Q: What does LAK on r²SCAN geometries give for an O atom (of a hydroxyl; neighbours Ga at 2.00 Å (which has 4 O), Zn at 2.04 Å (4 O), Zn at 2.10 Å (4 O); H at 0.983 Å; 0.98 Å from the defect) at interstitial H (charge +1; as a hydroxyl; nearest metals Ga at 2.4 Å, Zn at 2.4 Å, Zn at 2.6 Å, Zn at 2.9 Å and Zn at 3.2 Å) in amorphous InGaZnO4 cooled from the melt at 270 K/ps (remark: such values missed their lab check; a learned potential made the glass; the sign means little, as η is near 1)?
A: The quadrupole coupling C_Q of ¹⁷O is -5.81 MHz and the field-gradient asymmetry η is 0.80.